Simulation summary

FrNa2SbS4 [I-42m]; r2SCAN+rVV10 (remark: doubtful); average electron effective mass: 0.96 m₀
BSe [R3m, #160], nanosheet, 1-layer; rVV10; average electron effective mass: 0.33 m₀
SnZrBr₆ [C2/m, #12], nanosheet, 1-layer; GLLB-SC; average electron effective mass: 0.81 m₀
GaAlAsSb [R3m, #160]; HSE03; average electron effective mass: 0.07 m₀
Cd4Se3Te [Cm]; DFT (PBEsol); average electron effective mass: 0.05 m₀
RaSr₂S₃ [P3̄m1, #164]; r2SCAN+SOC; average electron effective mass: 0.44 m₀
Y₄Hf₃O₁₂ [P1̄, #2]; r2SCAN+rVV10 (remark: doubtful); average electron effective mass: 1.47 m₀
TlZnCl₃ [C2/m, #12]; DFT (r2SCAN); average electron effective mass: 0.62 m₀
RhSbSe₄ [C2/m, #12]; r2SCAN+D3(BJ); average electron effective mass: 1.59 m₀
In3Ga3STe5 [Cm], sheet, 2 layers; rVV10; average electron effective mass: 0.31 m₀
Ba₂GeO₂Te₂ [P2₁/m, #11]; DFT-LDA; average electron effective mass: 0.23 m₀
B₄As₃P [P4̄3m, #215]; DFT (PBEsol); average electron effective mass: 0.30 m₀
TlGeF₂Br [P2₁/m, #11]; r2SCAN+rVV10 (remark: doubtful); average electron effective mass: 0.83 m₀
Cd₄TeSe₂S [Cm, #8]; DFT (PBEsol); average electron effective mass: 0.06 m₀
Ge₆AsNO₈F₆ [R3, #146]; DFT-LDA; average electron effective mass: 2.36 m₀
Ge₂Bi₂Se₅ [Cm, #8]; TM; average electron effective mass: 0.17 m₀
BaN₃Cl [P2₁/m, #11]; DFT (PBEsol); average electron effective mass: 1.05 m₀
AlGa3Te2SSe [Cm]; DFT-LDA; average electron effective mass: 0.16 m₀
SrAu2SnS4 [I222]; DFT (r2SCAN); average electron effective mass: 0.42 m₀
Bi2STeI2 [Pm], sheet, 3 layers; rVV10; average electron effective mass: 0.22 m₀
PbAt₂ [P6₃mc, #186], nanosheet, thickness of 2 layers; DFT-LDA; average electron effective mass: 0.17 m₀
AcFBrI [R3m, #160], nanosheet, 1-layer; HSEsol; average electron effective mass: 0.52 m₀
Cs₂K₂HgSb₂ [R3̄m, #166]; DFT-LDA; average electron effective mass: 0.26 m₀
K2Pd3Se4 [Fmmm]; DFT (r2SCAN); average electron effective mass: 0.60 m₀